Computed values

TaNCl* → TaCl* + N* on ε-TaN(10-11) (N-terminated) by harmonic transition-state theory on RPBE//rev-vdW-DF2 (remark: the saddle has no imaginary mode on a rigid slab) => log10 of the forward rate constant in s⁻¹ (200 °C) -1.4, log10 of the forward rate constant in s⁻¹ (300 °C) 1.1, log10 of the forward rate constant in s⁻¹ (400 °C) 2.9, log10 of the backward rate constant in s⁻¹ (300 °C, per site at unit coverages) 8.2
Ba2ZrO4 in the Ruddlesden-Popper structure, (001)-oriented film under -2% biaxial strain, space group I4/mmm, axes of the ideal Ruddlesden-Popper cell with a ≤ b by r2SCAN+rVV10 (remark: this method missed its lab check; r2SCAN+rVV10 missed a lab check of how strain shifts anatase's soft mode) => soft-mode frequency along a 126 cm-1, soft-mode frequency along b 126 cm-1, soft-mode frequency along c 157 cm-1, soft-mode share of the ionic permittivity along a 0.52, soft-mode share of the ionic permittivity along b 0.52, soft-mode share of the ionic permittivity along c 0.48
2×1-reconstructed Si(100) with both atoms of each dimer terminated by one H apiece, reaction Si-H* + Ru(chd)(CO)3 → Si-Ru(CO)3(chd·H)* (Ru(chd)(CO)3 = tricarbonyl(1,3-cyclohexadiene)ruthenium), 1.18 nm² supercell, gas pressure 10 Pa by transition-state theory on r2SCAN+rVV10 (remark: this method missed its lab check on sticking probabilities; the saddle may be that of another motion; with estimated vibrations) => Arrhenius activation energy of the reaction from the adsorbed state (250 °C) 1.24 eV, log10 of the prefactor of the reaction from the adsorbed state in s⁻¹ (250 °C) 13.5, log10 of the rate constant of the reaction from the adsorbed state in s⁻¹ (250 °C) 1.6, log10 of the reverse rate constant in s⁻¹ (250 °C) 3.1, log10 of the forward rate per site in s⁻¹, ignoring the reverse reaction (250 °C) -8.4
tungstenite (tungsten disulfide) (space group P6_3/mmc, #194), Pb dopant on a W site (Pb_W) by DD-RSH-CAM (remark: spin-orbit coupling matters here, and is left out; a lower state may be missing) => transition level above valence band (0/-1) 0.36 eV, transition level below conduction band (0/-1) 1.26 eV
4H-SiC (space group P63mc), Tc on Si's site, in its lowest form at each charge by HSE06 hybrid DFT (remark: not checked against measurements) => lowest principal value of the elastic dipole (positive if it expands the crystal) (charge +1, Fermi level at the valence band top) 2.9 eV, middle principal value of the elastic dipole (positive if it expands the crystal) (charge +1, Fermi level at the valence band top) 9.7 eV, highest principal value of the elastic dipole (positive if it expands the crystal) (charge +1, Fermi level at the valence band top) 9.7 eV
the reaction Ti(CH3C(CH2)CH3)Br3* → TiBr3* + CH3C(CH2)CH3* on Al-terminated Al3Ti(110) by RPBE//rev-vdW-DF2 (remark: this method puts whole depositions too far uphill; the program warned about an electronic state) => reaction energy (each species adsorbed separately) -0.43 eV
adsorbed CH2CHCCH2 on Ir(111) by RPBE//rev-vdW-DF2 (remark: the same calculation in rev-vdW-DF2 missed its lab check) => formation energy (against CH4(g) and H2(g)) 4.14 eV
InGaZnO4 (IGZO) (space group P2/m, #10), Sn dopant on a Ga site (Sn_Ga), Ga and Zn ordered in rows, charge +1, atom: O with 1 Ga at 1.92 Å, 2 Zn at 2.04 Å and 1 Sn at 2.12 Å, 2.1 Å from the defect by r2SCAN ΔSCF (remark: such values missed their lab check) => core-level O 1s binding-energy shift (relative to the same site in the perfect crystal) 0.93 eV, core-level O 1s binding-energy shift (relative to the mean over O's sites in the perfect crystal) 1.01 eV, initial-state part of the O 1s shift (relative to the same site in the perfect crystal) 1.01 eV, final-state (screening) part of the O 1s shift (relative to the same site in the perfect crystal) -0.08 eV